DFT results

compound & space group & system & functional & result \\
\hline
B$_{8}$N$_{7}$P & Pm, No. 6 & uniaxial strain ∥ [010]: +0.8% & GFN1-xTB (tight binding) & volume 6.7 Å³/atom \\
Mn$_{2}$AlC$_{2}$ & Cmmm, No. 65 & - & DFT-LDA & magnetic moment 0.00 μB/atom \\
Ag$_{3}$Sb & P$\bar{6}$m2, No. 187 & -1% (0001) biaxial strain & vdW-DF2 & energy relative to the unstrained cell 0.656 meV/atom; mean in-plane stress, positive in tension -0.625 GPa \\
LaScB$_{2}$O$_{6}$ & R$\bar{3}$, No. 148 & - & MACE-MPA-0 (machine-learned potential) & bulk modulus 128 GPa \\